Calculated properties

Q: What does DFT-LDA give for Pb3HfTi2O9 (Cmmm) (remark: doubtful)?
A: The directional harmonic mean hole mass ⟨1/mh*⟩⁻¹ is 0.434 m_0.

Task: estimate the r²SCAN result for SnSrTi2O6 (P4mm).
Answer: atomic volume 12 Å^3/atom